Q: What does HSE06 give for Cs₃As₇ in R3?
A: The computed least direct gap is 1.44 eV.

Task: estimate the HSE06 result for Ac₂BiO₃Br₃ in C2/m.
Answer: computed least direct gap 5.16 eV

Task: estimate the HSE06 result for K₂AgAsSe₄ in I4̄2m.
Answer: computed least direct gap 1.49 eV

Q: What does r2SCAN+rVV10 give for Lu₃InSe₆ in P2₁/m?
A: The computed least direct gap is 1.46 eV.